{"formula": "WPd12Sn3", "sg": "P4/mmm", "case": "neutral W-on-Sn antisite (site 2 of 2), 32-atom cell", "xc": "HISS", "average DOS within approximately ±0.4 eV of the Fermi level [states/eV per atom]": 0.515}
{"formula": "CaYRhGa", "sg": "Amm2", "case": "Pb-on-Ga substitution, 25% Pb", "xc": "DFT-r2SCAN", "average DOS within approximately ±0.4 eV of the Fermi level [states/eV per atom]": 0.669}
{"formula": "HfTa₅C₅", "sg": "C2/m", "case": "neutral missing Ta atom (site 1 of 3), 33-atom cell", "xc": "DFT-PBEsol", "average DOS within approximately ±0.4 eV of the Fermi level [states/eV per atom]": 0.295}
{"formula": "Ta2CoAl3", "sg": "P63/mmc", "xc": "DFT-HSE06", "average DOS within approximately ±0.4 eV of the Fermi level [states/eV per atom]": 0.493}